Compound  Symmetry  System  Functional  Remark  Result
Au₀.₅Fe₀.₅  No. 229  substitutionally disordered alloy  r2SCAN meta-GGA  The cell didn't keep the structure that is given, since it was strained by 21%, so its values are those of a distorted form  average magnitude of the local Au spin moment (atomic spheres) 0.06 μB; average magnitude of the local Fe spin moment (atomic spheres) 3.10 μB
V₀.₅Cr₀.₅  No. 229  substitutionally disordered alloy  r2SCAN meta-GGA  -  average magnitude of the local V spin moment (atomic spheres) 0.69 μB; average magnitude of the local Cr spin moment (atomic spheres) 1.85 μB